DFT results

NdVO4 in I41/amd was studied in r²SCAN, where its formation enthalpy equals -3.27 eV/atom.